Formula	Symmetry	Case	Functional	Remark	Result
hydroxylated alpha-phase Al<sub>2</sub>O<sub>3</sub> (0001) with 15.3 × 10¹⁴ bridging OH groups per cm²	-	surface O atom (bonded to H and 2 Al, and to Hf of the adsorbate; donating 2 H bonds to O; level with the adsorbate-free surface's top heavy atom; one of 3 alike) beside intact adsorbed Hf(OMe)4, coverage 0.73 per nm²	r2SCAN on r2SCAN+rVV10 geometries	-	Bader charge of O (ground state) -1.50 e; Bader charge of O (with the core hole, counting its charge) -0.92 e; range of the initial-state O 1s shifts over the like atoms (highest less lowest) 0.33 eV
quartz (silica)	P3<sub>2</sub>21	Sn-C pair (SnSi–CSi), charge 0, atom: O with 1 C at 1.39 Å and 1 Sn at 1.95 Å, 1.4 Å from the defect	r2SCAN	-	Bader charge of O (ground state) -1.19 e; change in the Bader charge of O (from the perfect crystal) 0.43 e
monoclinic HfO<sub>2</sub>(-111) hydroxylated to 2.3 bridged and 2.3 terminal OH groups/nm²	-	O atom (in C5HF6O2; bonded to C, and to Hf of the surface; one of 2 alike) of reacted hexafluoroacetylacetone (enol) (split into C5HF6O2 (on Hf) and H (on O)), coverage 0.76 per nm²	r2SCAN on r2SCAN+rVV10 geometries	other products may be lower	Bader charge of O (ground state) -1.22 e; Bader charge of O (with the core hole, counting its charge) -0.73 e; adsorbate's gain of Bader electrons with the core hole (which overstates the charge transfer) 0.15; range of the initial-state O 1s shifts over the like atoms (highest less lowest) 0.14 eV